Calculated properties

When the lithium cobalt silicide LiCo₂Si in Fm-3m is calculated with hybrid DFT (HSE06), the atomic volume is 9.7 Å³ per atom. When the potassium indium hydride K₂InH₅ in P4/mmm is calculated with GW (G0W0 from HSE06), the calculated minimum direct energy gap is 3.842 eV. When C2 Mo4 Si1 Zn1 in P-6m2 (lattice parameters set to Mo₄ZnGaC₂ values) is calculated with DFT-PBEsol, the phonon-induced electrical resistivity parallel to the basal plane at 300 K is 26.33 uOhm cm, the c-axis ρe-ph at 300 K is 172.2 uOhm cm, the electron-phonon coupling strength λ is 0.763 and the electronic mean free path ℓ at 300 K is 3.425 nm. We ran DFT-PBEsol on chalcopyrite CuTlTe₂ and found that its calculated band gap Eg is 0.00 eV. Experimentally, CuTlTe2 (phase not stated) has a band gap of 0.9 eV.